First-principles data

| formula | case | theory | remark | result |
|---|---|---|---|---|
| amorphous SiO2 film surface with an areal OH density of 4.1/nm² | reaction [C2H3O2]* + Ru(dmbd)(CO)3 → [C2H3O2]Ru(dmbd)(CO)2* + CO (Ru(dmbd)(CO)3 = tricarbonyl(2,3-dimethylbutadiene)ruthenium) at a full inhibitor layer of acetic acid (bound by AcOH + OH* → C2H3O2* + H2O; 3.4 per nm²), surface cell area 1.45 nm², p = 10 Pa | transition-state theory on ωB97M-V//r2SCAN+rVV10 | not checked against measurements; one patch of a glass that a learned potential made; the slab has a lower form; with estimated vibrations | Arrhenius activation energy of desorption of the gaseous product (250 °C) 0.16 eV; log10 of the rate constant of desorption of the gaseous product in s⁻¹ (250 °C) 11.1 |
| amorphous Al2O3 film surface with an areal OH density of 7.2/nm² | reaction O-H* + MoOF4 → O-MoOF3* + HF at a full inhibitor layer of acetylacetone (enol) (bound by Hacac + OH* → C5H7O2* + H2O; 3.6 per nm²), less one molecule per cell,, surface cell area 1.11 nm², p = 10 Pa | transition-state theory on optB88-vdW//r2SCAN+rVV10 | not checked against measurements; one patch of a glass that a learned potential made; the slab has a lower form; with estimated vibrations | Arrhenius activation energy of desorption of the gaseous product (400 °C) 0.34 eV; log10 of the rate constant of desorption of the gaseous product in s⁻¹ (400 °C) 11.6 |